Simulation summary

Li2MgZrS4 [P2/m]
functional: PBEsol
bulk modulus B: 57 GPa

VRbN₂ [Fd3̄m]
functional: PBEsol
bulk modulus B: 111 GPa

In₃Ir₂ [P3̄m1]
functional: MACE-MPA-0 (machine-learned potential)
bulk modulus B: 119 GPa

MoTi₄HfN₆ [C2/m]
functional: PET-OMat-S (machine-learned potential)
bulk modulus B: 264 GPa

ZrMgK₂Se₂S₂ [P2/m]
functional: r2SCAN
bulk modulus B: 46 GPa

Ga₂BN₂As [Imm2]
functional: SevenNet-0 (machine-learned potential)
bulk modulus B: 104 GPa

Ti₂CaO₄ [Cmcm]
functional: PBEsol
bulk modulus B: 197 GPa

Ba2Sn3O8 [C2/m]
functional: rigid-ion Morse (force field)
bulk modulus B: 89 GPa

GaNi₂S₃ [Cc]
functional: PBEsol
bulk modulus B: 105 GPa

Au₂CuPt₂Ba [Cccm]
functional: PET-OMAD-S (machine-learned potential)
bulk modulus B: 117 GPa

AlCs₂HF₄ [P4/mmm]
functional: HSE06
bulk modulus B: 24 GPa

Ga₃Ni₃Zr₂Hf [Amm2]
functional: PET-OMat-S (machine-learned potential)
bulk modulus B: 138 GPa

Mo₃Nb₂ [R3̄m]
functional: MACE-MPA-0 (machine-learned potential)
bulk modulus B: 271 GPa

SrBaGe₂N₄ [I4̄]
functional: MACE-MPA-0 (machine-learned potential)
bulk modulus B: 110 GPa

Au₈PdMg₂ [C2/m]
functional: PET-OMAD-S (machine-learned potential)
bulk modulus B: 142 GPa

BaGeP₂ [I4̄2d]
functional: r2SCAN
bulk modulus B: 52 GPa

CuAgScY [P4mm]
functional: PET-OMat-S (machine-learned potential)
bulk modulus B: 73 GPa

Al₂PdPt₂Zr₃Mg [Amm2]
functional: MACE-MPA-0 (machine-learned potential)
bulk modulus B: 134 GPa

PdSe₆I₂ [P1̄]
functional: PET-OMat-S+D3(BJ) (machine-learned potential)
remark: doubtful: it relaxed to a cell whose proportions differ from the given one's by over 8%
bulk modulus B: 23 GPa

Zn₂PdTa [P4/mmm]
functional: PBEsol
bulk modulus B: 169 GPa

Ga₇P₃As₂Sb₂ [Cm]
functional: PBEsol
bulk modulus B: 69 GPa

AgYCaSrSe₄ [P2/m]
functional: HSE06
bulk modulus B: 54 GPa

MoV₆ [R3̄]
functional: PBEsol
bulk modulus B: 210 GPa

CdTlAsBr₆ [P312]
functional: SevenNet-l3i5 (machine-learned potential)
bulk modulus B: 12 GPa

BiCaO₂I [Cmcm]
functional: SevenNet-l3i5 (machine-learned potential)
bulk modulus B: 37 GPa

Sn₂Mn₂Cu [Pmma]
functional: PBEsol
bulk modulus B: 115 GPa

Bi₄Rh [P4/nbm]
functional: MACE-MPA-0 (machine-learned potential)
bulk modulus B: 56 GPa

Au₃Y₂La₃ [Immm]
functional: PET-OMAD-S (machine-learned potential)
bulk modulus B: 58 GPa

CaYNi2As2 [P-3m1]
functional: PBEsol
bulk modulus B: 97 GPa

RuRhAl2 [P4/mmm]
functional: PET-OMat-S (machine-learned potential)
bulk modulus B: 192 GPa

AlGa₂AsTeS₂ [Cm]
functional: MACE-MPA-0 (machine-learned potential)
bulk modulus B: 47 GPa

Mo₂W₃Nb [P4/mmm]
functional: PBEsol
bulk modulus B: 284 GPa